Computed values

Formula  Space group  System  Method  Remark  Result
K2Au3  Immm, No. 71  -  optB86b-vdW  -  calculated bandgap energy 0.0 eV
B1 LiCl  -  (001) face, 7.7 Å thick film  PBE+D3  -  E_surf 0.4 J/m2
GaAl2  C2/c, No. 15  (001) face, 9.2 Å thick film  LDA  -  WF 4.1 eV
ZrSnSiGeO8  Pmmm, No. 47  -  PBEsol  doubtful: the cell and its end members may not have kept one structure  excess enthalpy over a mechanical mixture of Pmmm Sn2SiGeO8 and Pmmm Zr2SiGeO8 0.778 meV per atom